Simulation summary

HISS gives the hydrogen-vacancy pair (H_i–V_Ga) in wurtzite GaN [P63mc, hexagonal] (spin state with total moment 2 μB for defect charge 0 and 1 μB for defect charge -1) (remark: the spin is unsure; this method missed its lab check) a trap level Et − Ev (0/-) of 1.75 eV and a trap depth Ec − Et (0/-) of 2.31 eV.

PBE0-D3(BJ) on r2SCAN+rVV10 geometries gives the reaction P-O + NH3 → P-NH2 + H-O of one molecule with one P-O bond in glassy phosphosilicate network of composition Si32P4O74 with 0.125 P atoms per Si (one representative bond, r = 1.57 Å, attacked atom P (neighbors O ×4), leaving atom O (neighbors P ×1, Si ×1, bond angle 134°)) (remark: not checked against measurements; the glass is a bond-switching model) an initial-state energy (molecule next to the bond) referenced to the free gas and the bare glass of -0.41 eV.

LAK on r2SCAN geometries predicts that an O atom (bonded to 1 In and 2 Ga; 3.93 Å from the defect) at an O vacancy holding one H (charge +1; as H on metal; the missing O was bonded to 1 In and 2 Ga; nearest metals Ga at 1.8 Å, Ga at 2.2 Å, In at 2.5 Å, Ga at 2.8 Å and In at 3.6 Å) in amorphous oxide of In and Ga in the atomic ratio 1:1 (remark: such values missed their lab check; a learned potential made the glass) has a nuclear quadrupole coupling constant C_Q of ¹⁷O of 5.75 MHz.

B2GP-PLYP-D3(BJ)//ωB97X-D3(BJ) gives gaseous RhCp(NCMe) (name: (acetonitrile)(cyclopentadienyl)rhodium) (remark: not checked against measurements) an ionisation energy (vertical) of 5.78 eV, a first adiabatic ionization energy of 5.47 eV and an EA_ad of 0.25 eV.

harmonic transition-state theory on optB88-vdW//rev-vdW-DF2 gives the decomposition of surface-bound CCCHCHCHO to surface-bound CCCHCCHO and hydrogen adatom on Cu(111) (remark: the same calculation in rev-vdW-DF2 missed its lab check on barriers) a log₁₀ of the forward rate constant kf (s⁻¹) at 200 °C of 1.5, a log₁₀ of the forward rate constant kf (s⁻¹) at 300 °C of 3.4, a log₁₀ of the forward rate constant kf (s⁻¹) at 400 °C of 4.8 and a log10 of the backward rate constant in site⁻¹ s⁻¹ at 300 °C and unit coverages of 6.9.

r2SCAN gives a Zn atom (bonded to 4 O; 3.92 Å from the defect) at an O vacancy (charge +2; the missing O was bonded to 4 In; nearest metals In at 2.1 Å, In at 2.2 Å, In at 2.6 Å, In at 2.9 Å and In at 3.5 Å) in amorphous 2:1:1 indium-gallium-zinc oxide (remark: such values missed their lab check; a learned potential made the glass) a C_Q(⁶⁷Zn) of 20.2 MHz and a quadrupolar asymmetry parameter ηQ of 0.78.

r2SCAN on HSE06 geometries predicts that an arsenic-for-zirconium substitution in baddeleyite (O2Zr) (charge -2, spin 1/2, about C1 symmetry, nucleus: O with 3 Zr at 2.05 to 2.16 Å, 2.42 Å from the atom with the most spin) (remark: this charge is never the stable one; in a test radical the isotropic part was over 25% off the all-electron value) has an isotropic ¹⁷O HFCC of -25.2 MHz and a ¹⁷O dipolar hyperfine coupling T (A∥ = a_iso + 2T) of -4.82 MHz.

HSE06 + Boltzmann transport with a constant relaxation time gives HgNa2Pb [Cmcm, orthorhombic] (r²SCAN geometry, cell setting with c < b < a) (remark: the same calculation in r2SCAN missed its lab check on Hall coefficients for a constant mean free path; a component's sign depends on the scattering that is assumed; so anisotropic that a polycrystal's value can lie far from the mean) a weak-field ordinary Hall coefficient at 295 K with the magnetic field along the a axis of -16.2 ×10⁻¹⁰ m³/C, a low-field ordinary Hall constant at 295 K for a field applied along the b direction (positive if hole-like) of 60.5 ×10⁻¹⁰ m³/C, an ordinary weak-field Hall coefficient at 295 K with the field along the c axis (negative for electron-like carriers) of 42.0 ×10⁻¹⁰ m³/C and an ordinary ⟨RH⟩ (295 K, B → 0, orientation average) of 28.8 ×10⁻¹⁰ m³/C.

PBEsol gives P migration by the interstitial mechanism in 3C-SiC [F-43m] (path: the lowest for long-range travel, charge +1) (remark: a change of spin could lower the barrier; a rival form or path lies close; not checked against measurements) a ΔP_min, lowest principal value of the transition-state elastic dipole tensor less the orientational average of the ground-state one (P > 0 for expansion) of -17.1 eV, an intermediate principal component of the activation elastic dipole, saddle point minus orientation-averaged ground state (positive if it expands the crystal) of -11.0 eV and a largest principal value of the saddle-point elastic dipole tensor relative to the orientationally averaged ground-state dipole tensor (positive for lattice expansion) of 5.1 eV.

LAK on r2SCAN geometries gives an O atom (bonded to 2 In and 2 Ga; to 1 In and 2 Ga without the defect; 3.98 Å from the defect) at an O vacancy holding two H (charge +2; as one H on metal and a hydroxyl; the missing O was bonded to 3 Ga; nearest metals Ga at 2.0 Å, Ga at 2.2 Å, Ga at 2.6 Å, Ga at 3.2 Å and Ga at 3.4 Å) in amorphous In-Ga oxide (In:Ga = 1:5) (remark: such values missed their lab check; a learned potential made the glass; the sign means little, as η is near 1) a nuclear quadrupole coupling constant C_Q of ¹⁷O of -1.93 MHz.

HSE06 on r2SCAN geometries predicts that a Ga atom (bonded to 4 O; 2.79 Å from the defect) at an O vacancy holding two H (charge 0; as two H on metals; the missing O was bonded to 3 Ga; nearest metals Ga at 1.8 Å, Ga at 1.8 Å, Ga at 2.5 Å, Ga at 3.1 Å and Ga at 3.5 Å) in glassy Ga2O3 (remark: such values missed their lab check; a learned potential made the glass) has a ⁷¹Ga quadrupole coupling constant (C_Q) of -20.5 MHz.

rev-vdW-DF2 gives a single carbon solute atom on a substitutional site 4.4 Å below the (110) surface of tungsten (structural relaxation displaces carbon from the site) (remark: this method missed its lab check on pure metals) an energy cost of replacing one tungsten atom by carbon, relative to gaseous CH4 less 2 H2 and to solid tungsten of 4.14 eV.

r2SCAN+rVV10 on rescaled r2SCAN geometries predicts that the bound vacancy–phosphorus pair in Rh [Fm-3m, cubic] (P coordinated by 12 Rh, vacancy formation energy included, P referenced to gas-phase P2) (remark: not checked against measurements; it has a very soft mode at the vacancy, so its vibrations are rough) has an energy of solution corrected for zero-point vibrations using r2SCAN frequencies of -1.49 eV.

ωB97M-V//ωB97X-D3(BJ) gives the gas-phase protolysis Cu(iPr-amd) + N2H4 → Cu(NH2NH) + HiPr-amd (HiPr-amd: N,N'-diisopropylacetamidine, iPr-amd: N,N'-diisopropylacetamidinate) (remark: this method missed its lab check on activation energies; the saddle lies below the separated products) a singlet TS enthalpy relative to isolated reactants (T = 298 K) of -72.7 kJ/mol.

DD-r2SCAN gives C on O's site in monoclinic HfO2 [P21/c] (on the O site with 3 Hf neighbours at a mean 2.08 Å, net spin 1 μB at charge +3 and 0 μB at charge +2) (remark: it has rearranged away from the named sites; one charge is never the lowest (negative U); the spin is unsure) a trap level Et − Ev (3+/2+) of 3.50 eV and a trap depth Ec − Et (3+/2+) of 3.08 eV.

ωB97M-V/C-PCM//B3LYP-D4 gives the aqueous oxidation of the Si-Si bond of Si(OH)-Si across the dimer of a nine-atom cage cut from Si(100) and capped with H (a cluster model of silicon) by peracetic acid (stepwise oxidation mechanism, 3 additional explicit waters, etchant concentration 1 mol/L) (remark: this method missed its lab check) a Gibbs free energy barrier at 25 °C (largest rise from the reactants or any preceding minimum) of 87.6 kJ/mol and a log10 of the pseudo-first-order Eyring rate constant per bond in s⁻¹ at 25 °C and 1 mol/L etchant of -2.5.